crystal  system  functional  remark  thermochemical threshold at 0 K [eV]
the gas-phase dissociative ionization e⁻ + GaEtCl → GaEt + Cl⁺ + 2 e⁻  -  B2GP-PLYP-D3(BJ)//ωB97X-D3(BJ)  not checked against measurements  15.91
dissociative ionization channel e⁻ + In(O2CH) → O2CH⁺ + In + 2e⁻ (gas phase, rearranged cation)  -  CCSD(T)//ωB97X-D3(BJ)  not checked against measurements  12.03
the gas-phase dissociative electron attachment e⁻ + RhHF2 → RhF2 + H⁻  -  ωB97M-V//ωB97X-D3(BJ)  not checked against measurements  1.23
the gas-phase dissociative ionization e⁻ + SiHI2 → SiI2⁺ + H + 2 e⁻  -  ωB97M-V//ωB97X-D3(BJ)  not checked against measurements  10.76
dissociative electron attachment to gas-phase InH(NH2) producing InH⁻ and NH2  -  CCSD(T)//ωB97X-D3(BJ)  not checked against measurements  1.32
the gas-phase dissociative ionization e⁻ + TeF6 → TeF5⁺ + F + 2 e⁻  -  PBE0-D3(BJ)//ωB97X-D3(BJ)  not checked against measurements  14.80
gas-phase EI fragmentation pathway CHF2CH2 + e⁻ → [CHF2]⁺ + CH2 + 2e⁻  parent molecule: 2,2-difluoroethyl radical  CCSD(T)//ωB97X-D3(BJ)  not checked against measurements  13.04
the gas-phase dissociative electron attachment e⁻ + Nb(O)H → NbH + O⁻  -  ωB97M-V//ωB97X-D3(BJ)  not checked against measurements; unsure, as CCSD(T) disagrees  6.02
the gas-phase dissociative electron attachment e⁻ + SF3Cl → SF2Cl⁻ + F  -  r2SCAN-D4//ωB97X-D3(BJ)  not checked against measurements  0.46
the gas-phase dissociative electron attachment e⁻ + Et2S → CH3CH2SCH2CH2⁻ (as loosely held pieces) + H  parent molecule: diethyl sulfide  ωB97M-V//ωB97X-D3(BJ)  not checked against measurements  2.51
the gas-phase ion-pair formation e⁻ + Ge(SH) → Ge⁺ + SH⁻ + e⁻  -  PBE0-D3(BJ)//ωB97X-D3(BJ)  not checked against measurements  9.02
dissociative electron attachment to gas-phase YCl2(SH) producing YCl2⁻ and SH  -  r2SCAN-D4//ωB97X-D3(BJ)  not checked against measurements  2.81